Computed values

formula, symmetry, case, theory, calculated band gap [eV]
NbRh2Al3, P4/mmm, -, OFR2, 0.00
Pd3In, Pm-3m, uniaxial strain ∥ [001]: -1%, mBEEF, 0.00
ordered Hf1.5Zr0.5S, P-3m1, -, optB88-vdW, 0.00
NiAs-type NbS, P63/mmc, -1.5% biaxial strain in the (10-10) plane, HSE06, 0.00
SrCuPb, P63/mmc, -, PBEsol, 0.00
B2ClBr5, Pm, -, rVV10, 3.43
CsCu, Pm-3m, in the CsAu lattice, sX-LDA, 0.00
Al2NP, P3m1, "+1% biaxial strain in the (0001) plane, other dimensions held", r²SCANh, 0.81
MgCdO2, R3m, -, HSE06, 2.00
In2PBi, R3m, -, LAK, 0.00
Zr2TaRu6Sn3, Cmmm, -, HSE12s, 0.00
NaKCd2As2, P4mm, -, mTASK, 1.73